LAK on r2SCAN geometries run on amorphous gallium-zinc oxide (1:5 Ga:Zn), H atom (neighbours Zn at 1.68 Å (which has 3 O), Zn at 1.90 Å (3 O), Zn at 2.09 Å (4 O); nearest O at 2.65 and 2.95 Å) at an O vacancy holding one H (charge +1; as H on metal; the missing O was bonded to 1 Ga and 3 Zn; nearest metals Zn at 1.7 Å, Zn at 2.1 Å, Zn at 2.2 Å, Ga at 3.0 Å and Zn at 3.4 Å) (remark: such values missed their lab check, which had only other elements; a learned potential made the glass) finished: ²H NMR quadrupolar coupling parameter C_Q = 0.054 MHz, asymmetry parameter of the nuclear quadrupole interaction = 0.30
r²SCAN run on non-crystalline In–Ga–Zn oxide with [In]:[Ga]:[Zn] = 1:1:2, H atom (neighbours Ga at 1.62 Å (which has 3 O), Ga at 1.78 Å (4 O); nearest O at 2.48 and 2.50 Å) at an O vacancy with one H 3.1 Å away (charge -1; as H on metal; the missing O was bonded to 2 Ga and 1 Zn; the metals nearest to the vacant site are In at 1.8 Å, Zn at 2.1 Å, Ga at 2.7 Å, In at 3.0 Å and Ga at 3.1 Å) (remark: such values missed their lab check, which had only other elements; a learned potential made the glass; it may ionize in a larger cell; metals trap two of the electrons, and in HSE06 such forms are almost never as stable as charge +1) finished: ²H NMR quadrupolar coupling parameter C_Q = 0.082 MHz, asymmetry parameter of the nuclear quadrupole interaction = 0.21
LAK on r2SCAN geometries run on non-crystalline In–Ga–Zn oxide with [In]:[Ga]:[Zn] = 3:2:1, H atom (neighbours Ga at 1.59 Å (which has 5 O); nearest O at 2.65 and 2.70 Å) at interstitial H (charge -1; as H on metal; nearest metals Ga at 1.6 Å, Ga at 2.9 Å, In at 3.0 Å, Zn at 3.5 Å and Ga at 3.5 Å) (remark: such values missed their lab check, which had only other elements; a learned potential made the glass; usually not the lowest form at this charge) finished: ²H NMR quadrupolar coupling parameter C_Q = 0.070 MHz, asymmetry parameter of the nuclear quadrupole interaction = 0.04
LAK on r2SCAN geometries run on amorphous indium-gallium oxide (1:2 In:Ga), H atom (neighbours Ga at 1.65 Å (which has 5 O), Ga at 1.87 Å (5 O); nearest O at 2.40 and 2.52 Å) at interstitial H (charge -1; as H on metal; nearest metals Ga at 1.7 Å, Ga at 1.9 Å, In at 3.3 Å, Ga at 3.4 Å and Ga at 3.4 Å) (remark: such values missed their lab check, which had only other elements; a learned potential made the glass; usually not the lowest form at this charge) finished: ²H NMR quadrupolar coupling parameter C_Q = 0.063 MHz, asymmetry parameter of the nuclear quadrupole interaction = 0.40
HSE06 on r2SCAN geometries run on amorphous In-Zn oxide (In:Zn = 1:3), H atom (of a hydroxyl; nearest O at 0.979 and 1.96 Å; its O has Zn at 2.06 Å (which has 4 O), Zn at 2.07 Å (4 O), In at 2.18 Å (6 O)) at interstitial H (charge +1; as a hydroxyl; nearest metals Zn at 2.3 Å, Zn at 2.5 Å, Zn at 2.5 Å, Zn at 2.5 Å and In at 2.6 Å) (remark: such values missed their lab check, which had only other elements; a learned potential made the glass) finished: ²H NMR quadrupolar coupling parameter C_Q = 0.253 MHz, asymmetry parameter of the nuclear quadrupole interaction = 0.05
r²SCAN run on amorphous In-Ga-Zn oxide (In:Ga:Zn = 2:1:3), H atom (neighbours Ga at 1.65 Å (which has 4 O), In at 1.93 Å (5 O); nearest O at 2.41 and 2.42 Å) at interstitial H (charge -1; as H on metal; nearest metals Ga at 1.6 Å, In at 1.9 Å, Zn at 2.7 Å, Zn at 3.0 Å and Ga at 3.2 Å) (remark: such values missed their lab check, which had only other elements; a learned potential made the glass; usually not the lowest form at this charge) finished: ²H NMR quadrupolar coupling parameter C_Q = 0.074 MHz, asymmetry parameter of the nuclear quadrupole interaction = 0.20
LAK on r2SCAN geometries run on non-crystalline In–Ga–Zn oxide with [In]:[Ga]:[Zn] = 2:3:1, H atom (of a hydroxyl; nearest O at 0.997 and 1.75 Å; its O has Ga at 1.91 Å (which has 4 O), In at 2.29 Å (6 O), In at 2.52 Å (4 O)) at interstitial H (charge -1; as a hydroxyl; nearest metals Ga at 2.3 Å, Ga at 2.3 Å, Ga at 2.7 Å, In at 2.8 Å and In at 2.9 Å) (remark: such values missed their lab check, which had only other elements; a learned potential made the glass; metals trap two of the electrons, and in HSE06 such forms are almost never as stable as charge +1) finished: ²H NMR quadrupolar coupling parameter C_Q = 0.199 MHz, asymmetry parameter of the nuclear quadrupole interaction = 0.10
HSE06 on r2SCAN geometries run on amorphous indium-zinc oxide (5:1 In:Zn), H atom (neighbours In at 1.87 Å (which has 4 O), In at 2.04 Å (5 O); nearest O at 2.41 and 2.62 Å) at interstitial H (charge -1; as H on metal; nearest metals In at 1.9 Å, In at 2.0 Å, In at 2.8 Å, Zn at 3.0 Å and In at 3.2 Å) (remark: such values missed their lab check, which had only other elements; a learned potential made the glass; usually not the lowest form at this charge; includes a lasting rearrangement of the glass) finished: ²H NMR quadrupolar coupling parameter C_Q = 0.058 MHz, asymmetry parameter of the nuclear quadrupole interaction = 0.08
r²SCAN run on amorphous indium-gallium oxide (2:1 In:Ga), H atom (of a hydroxyl; nearest O at 1.022 and 1.49 Å; its O has Ga at 1.99 Å (which has 5 O), Ga at 2.01 Å (6 O), In at 2.31 Å (6 O)) at interstitial H (charge +1; as a hydroxyl; nearest metals Ga at 2.4 Å, Ga at 2.4 Å, Ga at 2.4 Å, In at 2.8 Å and In at 2.9 Å) (remark: such values missed their lab check, which had only other elements; a learned potential made the glass) finished: ²H NMR quadrupolar coupling parameter C_Q = 0.142 MHz, asymmetry parameter of the nuclear quadrupole interaction = 0.11
HSE06 on r2SCAN geometries run on non-crystalline In–Ga–Zn oxide with [In]:[Ga]:[Zn] = 2:1:1, H atom (neighbours In at 1.80 Å (which has 4 O), In at 1.93 Å (5 O); nearest O at 2.66 and 2.67 Å) at an O vacancy holding two H (charge 0; as two H on metals; the missing O was bonded to 3 In; nearest metals In at 1.9 Å, In at 2.1 Å, In at 2.3 Å, In at 3.1 Å and Ga at 3.4 Å) (remark: such values missed their lab check, which had only other elements; a learned potential made the glass) finished: ²H NMR quadrupolar coupling parameter C_Q = 0.069 MHz, asymmetry parameter of the nuclear quadrupole interaction = 0.21
r²SCAN run on non-crystalline In–Ga–Zn oxide with [In]:[Ga]:[Zn] = 3:1:1, H atom (of a hydroxyl; nearest O at 0.986 and 1.82 Å; its O has In at 2.17 Å (which has 6 O), In at 2.23 Å (5 O)) at interstitial H (charge -1; as a hydroxyl; nearest metals In at 2.7 Å, In at 2.7 Å, In at 2.7 Å, In at 2.8 Å and Ga at 3.1 Å) (remark: such values missed their lab check, which had only other elements; a learned potential made the glass; metals trap two of the electrons, and in HSE06 such forms are almost never as stable as charge +1; includes a lasting rearrangement of the glass) finished: ²H NMR quadrupolar coupling parameter C_Q = 0.229 MHz, asymmetry parameter of the nuclear quadrupole interaction = 0.09
HSE06 on r2SCAN geometries run on amorphous Ga-Zn oxide (Ga:Zn = 2:1), H atom (neighbours Ga at 1.68 Å (which has 3 O), Ga at 1.75 Å (4 O); nearest O at 2.67 and 2.71 Å) at an O vacancy holding two H (charge +2; as one H on metal and a hydroxyl; the missing O was bonded to 2 Ga and 1 Zn; nearest metals Ga at 1.8 Å, Ga at 1.9 Å, Zn at 3.2 Å, Ga at 3.4 Å and Ga at 3.5 Å) (remark: such values missed their lab check, which had only other elements; a learned potential made the glass) finished: ²H NMR quadrupolar coupling parameter C_Q = 0.088 MHz, asymmetry parameter of the nuclear quadrupole interaction = 0.10
HSE06 on r2SCAN geometries run on amorphous gallium-zinc oxide (1:2 Ga:Zn), H atom (neighbours Zn at 1.63 Å (which has 3 O), Zn at 1.69 Å (3 O); nearest O at 2.29 and 2.58 Å) at an O vacancy with one H 3.9 Å away (charge -1; as H on metal; the missing O was bonded to 4 Zn; the metals nearest to the vacant site are Zn at 1.6 Å, Zn at 1.8 Å, Zn at 1.9 Å, Zn at 2.1 Å and Zn at 2.9 Å) (remark: such values missed their lab check, which had only other elements; a learned potential made the glass; it may ionize in a larger cell; metals trap two of the electrons, and in HSE06 such forms are almost never as stable as charge +1) finished: ²H NMR quadrupolar coupling parameter C_Q = -0.052 MHz, asymmetry parameter of the nuclear quadrupole interaction = 0.76
HSE06 on r2SCAN geometries run on non-crystalline In–Ga–Zn oxide with [In]:[Ga]:[Zn] = 4:2:3, H atom (neighbours Zn at 1.58 Å (which has 3 O), Ga at 1.76 Å (4 O); nearest O at 2.35 and 2.44 Å) at an O vacancy with one H 3.7 Å away (charge -1; as H on metal; the missing O was bonded to 1 In, 1 Ga and 2 Zn; the metals nearest to the vacant site are Zn at 1.6 Å, In at 2.0 Å, In at 2.2 Å, Zn at 2.3 Å and Ga at 3.0 Å) (remark: such values missed their lab check, which had only other elements; a learned potential made the glass; it may ionize in a larger cell; metals trap two of the electrons, and in HSE06 such forms are almost never as stable as charge +1) finished: ²H NMR quadrupolar coupling parameter C_Q = 0.091 MHz, asymmetry parameter of the nuclear quadrupole interaction = 0.21
HSE06 on r2SCAN geometries run on amorphous Ga-Zn oxide (Ga:Zn = 1:1), H atom (neighbours Ga at 1.59 Å (which has 3 O), Zn at 2.18 Å (3 O); nearest O at 2.81 and 2.85 Å) at an O vacancy holding one H (charge -1; as H on metal; the missing O was bonded to 2 Ga and 1 Zn; nearest metals Ga at 1.9 Å, Zn at 2.1 Å, Ga at 2.6 Å, Zn at 3.0 Å and Zn at 3.1 Å) (remark: such values missed their lab check, which had only other elements; a learned potential made the glass; metals trap two of the electrons) finished: ²H NMR quadrupolar coupling parameter C_Q = 0.071 MHz, asymmetry parameter of the nuclear quadrupole interaction = 0.09
HSE06 on r2SCAN geometries run on non-crystalline InGaZnO4 formed by cooling at 3 kelvin per picosecond, H atom (of a hydroxyl; nearest O at 1.018 and 1.54 Å; its O has Ga at 1.89 Å (which has 4 O), Zn at 2.03 Å (4 O), Zn at 2.13 Å (5 O)) at interstitial H (charge +1; as a hydroxyl; nearest metals Ga at 2.2 Å, Zn at 2.4 Å, Zn at 2.4 Å, Zn at 2.5 Å and In at 2.7 Å) (remark: such values missed their lab check, which had only other elements; a learned potential made the glass) finished: ²H NMR quadrupolar coupling parameter C_Q = 0.150 MHz, asymmetry parameter of the nuclear quadrupole interaction = 0.12